DFT results

Within PBE+D3(BJ), monoclinic Se2S (C2, #5) (-3% (001) biaxial strain) is found to have a lowest ω_opt(Γ) (< 0 if imaginary) of 131.9 cm^-1. orthorhombic HfSiO4 (Cmmm, #65) (in the TiSiO4 lattice) was studied in PBEsol, where its lowest ω_opt(Γ) (< 0 if imaginary) equals -81.16 cm^-1 and its ε∞ (isotropic average) equals 4.295. Experiment gives unstrained HfSiO4 (phase not stated) an electronic permittivity of 3.8. Within WC, a 2D sheet of ZrS2 (-1.5% uniaxial strain along the shortest lattice vector) is found to have a lowest ω_opt(Γ) (< 0 if imaginary) of 156.4 cm^-1. Within PET-MAD-S 1.6 (machine-learned potential), cubic SnCu2Ag (F-43m, #216) is found to have a lowest ω_opt(Γ) (< 0 if imaginary) of 83.19 cm^-1. Within SevenNet-l3i5 (machine-learned potential), monoclinic SnSiGe (Cm, #8) is found to have a lowest ω_opt(Γ) (< 0 if imaginary) of 63.53 cm^-1. Within PBEsol, hexagonal NiB (P6_3/mmc, #194) (+1% (0001) biaxial strain) is found to have a lowest ω_opt(Γ) (< 0 if imaginary) of 203.5 cm^-1. Hf3ZrSe8 (P-4m2) was studied in SevenNet-0 (machine-learned potential), where its lowest ω_opt(Γ) (< 0 if imaginary) equals 23.36 cm^-1. orthorhombic Hf3ZrSi4 (Pmmm, #47) was studied in PET-OMat-S (machine-learned potential), where its lowest ω_opt(Γ) (< 0 if imaginary) equals -47.91 cm^-1. Within PBE, hexagonal AlInO3 (P6_3/mmc, #194) ((10-10) in-plane biaxial strain of +2%, no out-of-plane cell relaxation) is found to have a lowest ω_opt(Γ) (< 0 if imaginary) of 86.30 cm^-1. rock-salt LaS ((001) in-plane biaxial strain of +2%, no out-of-plane cell relaxation) was studied in PET-OMat-S (machine-learned potential), where its lowest ω_opt(Γ) (< 0 if imaginary) equals 224.9 cm^-1. InGaS2 (P3m1) was studied in PBE+D3(BJ), where its lowest ω_opt(Γ) (< 0 if imaginary) equals 22.92 cm^-1. L12 Ni3Ti was studied in PBEsol, where its lowest ω_opt(Γ) (< 0 if imaginary) equals 204.8 cm^-1. Al4PAsSb2 (Cm) (+2% biaxial strain in the (100) plane) was studied in PBEsol, where its lowest ω_opt(Γ) (< 0 if imaginary) equals 57.51 cm^-1. orthorhombic Al2MnMoHf2 (Amm2, #38) was studied in PET-OMat-S (machine-learned potential), where its lowest ω_opt(Γ) (< 0 if imaginary) equals 73.07 cm^-1. tetragonal Ge3C (P-4m2, #115) was studied in r2SCAN, where its lowest ω_opt(Γ) (< 0 if imaginary) equals 111.5 cm^-1. Within SevenNet-l3i5+D3(BJ) (machine-learned potential), orthorhombic tridymite (SiO2) (C2221) (+1.6% uniaxial strain along [100], other dimensions held) is found to have a lowest ω_opt(Γ) (< 0 if imaginary) of 49.47 cm^-1. rhombohedral HfLi8O6 (R-3, #148) was studied in PET-OMat-S+D3(BJ) (machine-learned potential), where its lowest ω_opt(Γ) (< 0 if imaginary) equals 202.7 cm^-1. Within SevenNet-0 (machine-learned potential), LuTbCr4 (F-43m) is found to have a lowest ω_opt(Γ) (< 0 if imaginary) of 106.2 cm^-1. monoclinic IrPtCo2Si4 (Pm, #6) was studied in PET-OMat-S (machine-learned potential), where its lowest ω_opt(Γ) (< 0 if imaginary) equals 99.14 cm^-1. tetragonal AgNaO (I4/mmm, #139) was studied in PBE, where its lowest ω_opt(Γ) (< 0 if imaginary) equals 55.10 cm^-1, its ε∞ (isotropic average) equals 4.461 and its long-wavelength index of refraction (isotropic average) equals 2.112. A 2D sheet of BiSbSeTe2 was studied in MACE-MPA-0 (machine-learned potential), where its lowest ω_opt(Γ) (< 0 if imaginary) equals 38.68 cm^-1. Within MACE-MPA-0 (machine-learned potential), a sheet of BiTeI (-1% biaxial strain in its plane) is found to have a lowest ω_opt(Γ) (< 0 if imaginary) of 65.15 cm^-1. FeSi-type OsSi (P2_13, #198) was studied in MACE-MPA-0 (machine-learned potential), where its lowest ω_opt(Γ) (< 0 if imaginary) equals 85.83 cm^-1. SiC (Amm2) was studied in PBEsol, where its lowest ω_opt(Γ) (< 0 if imaginary) equals 174.3 cm^-1.